First-principles data

compound & space group & theory & remark & result \\
\hline
Ge$_3$PbC$_4$ & Pm & PET-OMAD-S (machine-learned potential) & doubtful: the cell is unstable against strain in DFT & shear modulus (Hill average) 27.71 GPa; Young's modulus (Hill average) 73.75 GPa; Poisson's ratio (Hill average) 0.331; longitudinal speed of sound in a polycrystal 4.026 km/s; transverse speed of sound in a polycrystal 2.025 km/s; elastic Debye temperature 277.0 K \\
AgCu$_2$Al & P4/mmm & PBEsol & - & density of states within about 0.2 eV of the Fermi level 0.284 states/eV per atom; mean Fermi velocity 10.67 10⁵ m/s; shear modulus (Hill average) 41.14 GPa; Young's modulus (Hill average) 112.4 GPa; elastic constant C11 184.4 GPa; elastic constant C12 95.32 GPa \\